Relaxed structures from a DFT study of perovskite CaTiO3 with 1 Ce for Ti in 8 formula units; stress-free

They can include metastable forms, forms that only their symmetry keeps from distorting, and reference structures, such as a clean host or a free molecule. Many lattices were held, and may come from another functional. Learned potentials proposed many of the starting structures, and made any amorphous part.

A crystal, started in the perovskite structure (8 Ca, 1 Ce, 24 O and 7 Ti atoms), relaxed in LDA with the lattice free:
40
Lattice="7.6236 -0.0954 -0.0242 -0.0954 7.6764 0.0211 -0.0244 0.0213 7.6284" pbc="T T T"
O 5.847 5.946 0.025
O 2.1 2.609 0.143
Ca 4.064 3.734 0.125
Ca 3.909 7.342 0.063
Ca 0.033 7.442 0.132
Ca 0.044 3.757 0.2
O 2.186 0.04 1.43
O 7.551 1.581 1.45
O 3.737 5.438 1.639
O 5.936 3.776 1.664
Ti 1.927 1.84 1.876
Ti 5.748 1.868 1.952
Ti 1.805 5.726 1.999
Ti 5.616 5.717 1.95
O 7.527 6.013 2.189
O 5.316 7.603 2.191
O 3.764 2.187 2.255
O 1.504 3.919 2.305
O 1.553 1.38 3.658
Ca 7.314 -0.014 3.837
Ca 3.72 0.199 3.788
O 6.154 2.001 3.765
Ca 3.532 4.039 3.769
Ca 7.352 3.993 3.801
O 5.445 5.342 3.82
O 2.218 6.084 3.777
O 3.931 2.232 5.149
O 1.526 3.983 5.188
O 5.232 7.534 5.445
O -0.078 6.116 5.462
Ce 1.867 1.926 5.748
Ti 5.555 5.724 5.732
Ti 5.675 1.914 5.805
Ti 1.756 5.764 5.773
O 6.077 3.727 6.029
O 3.765 5.267 6.02
O 7.436 1.279 6.082
O 2.339 7.533 6.052
O 5.162 1.679 7.603
O 1.442 5.551 7.63

A crystal, started in the perovskite structure (8 Ca, 1 Ce, 24 O and 7 Ti atoms), relaxed in PBEsol with the lattice free:
40
Lattice="7.6991 -0.0875 -0.0214 -0.0872 7.7731 0.0191 -0.0215 0.0193 7.7055" pbc="T T T"
O 1.513 5.535 0.024
O 5.907 6.075 0.011
O 2.154 2.538 0.127
Ca 0.064 3.797 0.129
Ca 4.108 3.807 0.114
Ca 3.982 7.524 0.068
Ca 0.131 7.554 0.089
O 7.644 1.603 1.459
O 2.159 7.719 1.529
O 6.021 3.837 1.65
O 3.802 5.495 1.673
Ti 5.872 1.942 1.953
Ti 1.958 2.087 1.972
Ti 5.709 5.836 1.965
Ti 1.905 5.951 2.014
O -0.065 6.15 2.227
O 5.405 7.713 2.188
O 3.814 2.219 2.273
O 1.567 3.874 2.369
O 1.608 1.33 3.683
Ca 3.773 0.217 3.761
O 6.232 2.064 3.779
Ca 3.643 4.121 3.805
Ca 7.457 4.111 3.831
O 5.521 5.458 3.842
O 2.253 6.122 3.842
Ca 7.406 0.009 3.857
O 3.965 2.258 5.189
O 1.45 4.03 5.341
O 7.582 6.127 5.515
O 5.268 7.654 5.487
Ce 1.888 1.947 5.766
Ti 5.741 5.884 5.789
Ti 5.735 1.986 5.853
Ti 1.938 5.786 5.902
O 7.505 1.346 6.125
O 6.098 3.803 6.07
O 3.772 5.358 6.072
O 2.238 7.63 6.235
O 5.238 1.748 7.663

A crystal, started in the perovskite structure (8 Ca, 1 Ce, 24 O and 7 Ti atoms), relaxed in r2SCAN+rVV10 with the lattice free:
40
Lattice="7.7166 -0.0838 -0.0258 -0.0838 7.7687 0.0202 -0.0259 0.0203 7.7239" pbc="T T T"
O 5.911 6.011 0.016
Ca 4.109 3.809 0.112
Ca 0.008 7.536 0.124
Ca 3.96 7.463 0.066
O 2.169 2.607 0.152
Ca 0.041 3.797 0.186
O 2.205 0.043 1.453
O -0.024 1.696 1.513
O 6.02 3.828 1.689
O 3.796 5.521 1.669
Ti 1.84 1.827 1.879
Ti 5.717 1.935 2.017
Ti 1.826 5.782 2.03
Ti 5.685 5.802 1.975
O 7.631 6.084 2.195
O 5.418 7.699 2.201
O 3.868 2.203 2.292
O 1.546 3.971 2.325
O 1.621 1.418 3.707
Ca 3.761 0.181 3.831
O 6.237 2.033 3.805
Ca 7.456 4.046 3.846
Ca 3.583 4.079 3.824
O 2.227 6.155 3.81
Ca 7.427 0.004 3.865
O 5.524 5.428 3.858
O 3.994 2.263 5.246
O 1.547 4.032 5.287
O -0.064 6.198 5.534
O 5.318 7.627 5.519
Ce 1.905 1.949 5.829
Ti 5.617 5.814 5.796
Ti 5.756 1.959 5.887
Ti 1.765 5.837 5.854
O 6.163 3.779 6.082
O 3.828 5.343 6.064
O 2.362 7.62 6.122
O 7.542 1.334 6.151
O 5.265 1.718 7.693
O 1.478 5.609 7.714
